Computed values

r²SCAN run on Fe7Ni2 (P-3m1) finished: bulk elastic modulus = 186 GPa
r²SCAN+rVV10 run on InAl2SnSe6 (C2/c, #15) finished: magnitude of the Al quadrupole coupling constant = 2.42 MHz, highest ν_NQR(Al) = 0.656 MHz, tin electric field gradient (V_zz) = -3.09 ×10²¹ V/m², EFG asymmetry parameter η at the Sn site = 0.16
r²SCAN run on CaInSn2 (P4/mmm) finished: 450 nm reflectance = 76 %, 550 nm reflectance = 77 %, 633 nm reflectance = 78 %, 650 nm reflectance = 79 %
r²SCAN run on Ti12MoSn3 (Pmmm, #47) finished: average atomic basin volume of titanium from Bader analysis = 14.1 Å³, average atomic basin volume of molybdenum from Bader analysis = 28.0 Å³, average atomic basin volume of tin from Bader analysis = 28.9 Å³
r²SCAN run on ScW5Mo6 (Immm, #71) finished: absorption cross section per unit volume of a small sphere in water from 400 to 700 nm = 11 μm²/μm³, absorption cross section per unit volume of a small sphere in water from 700 to 1350 nm = 4.0 μm²/μm³
r²SCAN run on Eu4Cd2TlPb (P4/mmm, #123) finished: lead electric field gradient (V_zz) = 1.44 ×10²¹ V/m², EFG asymmetry parameter η at the Pb site = 0.32
r²SCAN+U run on LiMn(HPO4)2 (P21212, #18) finished: O 2p PDOS per atom integrated over occupied states = 5.0, mean energy of the filled oxygen 2p states measured from the valence band edge = -3.84 eV
r²SCAN run on Fe13Ga9 (C2/m) finished: iron 3d density of states at the Fermi energy per eV per iron atom = 0.49, gallium 4s density of states at the Fermi energy per eV per gallium atom = 0.037, gallium 4p density of states at the Fermi energy per eV per gallium atom = 0.21
r²SCAN run on CrNi7As2Te2 (I4/mmm, #139) finished: arsenic electric field gradient (V_zz) = -5.47 ×10²¹ V/m², EFG asymmetry parameter η at the As site = 0.00, magnitude of the As quadrupole coupling constant = 41.1 MHz, highest ν_NQR(As) = 20.5 MHz
r²SCAN run on Zr2IrP (P21/m, #11) finished: Fermi-level DOS including spin-orbit effects = 0.59 per eV per atom, cohesive energy including spin-orbit coupling = 6.44 eV atom⁻¹
r²SCAN run on Ti2V3Ru (R-3m, #166) finished: width of the energy range where the principal components of Re ε differ in sign = 0.00 eV, average interband ε₂ between 800 and 2500 nm = 54
r²SCAN shifted to the HSE06 gap run on Ba3Ga2ZrO8 (P-3m1) finished: refractive index in the long-wavelength limit = 1.91, electronic dielectric constant = 3.65, optical constant n at 589 nm = 1.94, Δn(λ → ∞) = 0.069, birefringence Δn at 589 nm = 0.073, Abbe number V_d = 39
r²SCAN+rVV10 run on Cs2NiAs2 (Cmcm, #63) finished: DOS effective mass m_d* of the conduction band = 1.8 m_0, effective density of states in the conduction band at 300 K = 6.2e+19 cm^-3, ΔE to next CB = 0.24 eV, effective mass (holes) = 3.7 m_0, hole DOS effective mass = 6.4 m_0, effective valence band density of states (300 K) = 4e+20 cm^-3
r²SCAN shifted to the HSE06 gap run on stannite copper cadmium tin sulfide finished: calculated absorption onset relative to the band gap = 0.02 eV, direct optical absorption onset E_onset at 10 μm⁻¹ = 2.11 eV, 589 nm absorption coefficient due to k-conserving transitions = 9.9 per μm, theoretical maximum power conversion efficiency of a 0.5 μm thick solar cell from direct absorption = 31.7 %
r²SCAN run on Sc8FeBi2 (Immm) finished: unsigned on-site spin magnetic moment (Fe, w/ SOC) = 0.62 μ_B
r²SCAN run on HoPt3 (Pm-3m, #221) finished: Fermi-level DOS including spin-orbit effects = 0.74 per eV per atom